Computed values

monoclinic HfO2 (P21/c, monoclinic), Y-on-Hf substitution paired with a S-on-O substitution, lowest-energy structure taken separately for each charge / DD-r2SCAN (remark: not checked against measurements) / lowest principal value of the elastic dipole (positive if it expands the crystal) (charge -1, Fermi level at the valence band top) 3.1 eV / middle principal value of the elastic dipole (positive if it expands the crystal) (charge -1, Fermi level at the valence band top) 18.8 eV / highest principal value of the elastic dipole (positive if it expands the crystal) (charge -1, Fermi level at the valence band top) 32.2 eV
GaN, Mn-on-Ga substitution paired with a Be-on-Ga substitution, lowest-energy structure taken separately for each charge / DFT (r2SCAN) (remark: not checked against measurements) / lowest principal value of the elastic dipole (positive if it expands the crystal) (charge 0) -12.0 eV / middle principal value of the elastic dipole (positive if it expands the crystal) (charge 0) -10.4 eV / highest principal value of the elastic dipole (positive if it expands the crystal) (charge 0) -5.6 eV